DFT results

1. HfN (Fm-3m), in tension along [111], other stresses relaxed: r²SCAN (remark: past the first instability in r2SCAN) length of the most stretched Hf–N bond at 20% tensile strain 2.368 angstrom, length of the most stretched Hf–N bond at 22.5% tensile strain 2.387 angstrom, length of the most stretched Hf–N bond at 25% tensile strain 2.408 angstrom, length of the most stretched Hf–N bond at 27.5% tensile strain 2.429 angstrom, length of the most stretched Hf–N bond at 30% tensile strain 2.451 angstrom, length of the most stretched Hf–N bond at 32.5% tensile strain 2.474 angstrom